{"compound": "WS2 (tungsten(IV) sulfide)", "space_group": "P6_3/mmc, hexagonal", "system": "ultrathin sheet, number of layers: 1", "method": "r²SCAN", "calculated lowest direct bandgap [eV]": 2.053, "experimental value": "bulk WS2 (P63/mmc): smallest direct gap = 2.0 eV (300 K, A exciton transition energy, exciton binding not added)"}
{"compound": "BaAl4", "space_group": "I4/mmm, tetragonal", "system": "gallium dopant on an aluminum site (Ga_Al) (5-fold site), doped at 1 in 20, biaxially strained by +1.5% in the (001) plane", "method": "DFT-LDA", "electronic density of states near the Fermi level (within about 0.4 eV) [states/eV per atom]": 0.292}
{"compound": "CsTlClI", "space_group": "P4mm, tetragonal", "system": "(110) facet, 14.1 Å thin film", "method": "DFT-LDA", "EA [eV]": 2.37}
{"compound": "NiFeSb", "space_group": "R3m, rhombohedral", "system": "silver dopant on a nickel site (Ag_Ni), 1 out of 8", "method": "r²SCAN", "energy of substitution [eV]": 1.84}
{"compound": "Al3In3Ga2P2As6", "space_group": "Pm, monoclinic", "method": "GGA-PBEsol", "avg. distance from In to its 4 NNs [Å]": 2.583, "avg. distance from Al to its 4 NNs [Å]": 2.446}
{"compound": "θ-Al2O3", "space_group": "C2/m", "system": "(001) surface, 21.9 Å film", "method": "GGA-PBEsol", "EA [eV]": 3.83, "experimental value": "Al2O3 (phase not stated): electron affinity = 1 eV"}
{"compound": "ordered Hf0.5Zr0.5O2", "space_group": "Pc, monoclinic", "system": "(010) facet, 10.5 Å thin film", "method": "GGA-PBEsol", "γ_surf [J m⁻²]": 1.48}
{"compound": "ordered Ge0.5Si0.5O2", "space_group": "P2, monoclinic", "method": "r²SCAN", "cell volume per atom [A^3/atom]": 13.1}
{"compound": "Sr2PbTiO6", "space_group": "I4/m", "method": "GGA-PBEsol", "calculated E_g [eV]": 1.70}
{"compound": "PdAu2", "space_group": "I4/mmm, tetragonal", "system": "(001) facet, 12.1 Å thin film", "method": "WC", "calculated E_g [eV]": 0.00}
{"compound": "Pt4SeS7", "space_group": "P3m1", "system": "sheet, 1 layer", "method": "DFT-LDA", "remark": "doubtful", "EA [eV]": 4.56}
{"compound": "rock-salt HfN", "space_group": "Fm-3m", "system": "(001) surface, 9.1 Å film", "method": "GGA-PBE", "E_vac − E_F [eV]": 2.28, "experimental value": "HfN (Fm-3m): work function = 3.7 eV"}